Computed values

W3Mo6MnCr2 (No. 44) / DFT-LDA (remark: doubtful: it includes the strain energy of another functional's geometry) / mixing enthalpy with respect to F-43m WMo2Cr and F-43m WMo2Mn: -3.502 meV/atom